Computed values

Compound  Space group  Functional  Volume [Å³ per atom]
ordered Hf₀.₅Zr₀.₅Fe  #123  r2SCAN  15.8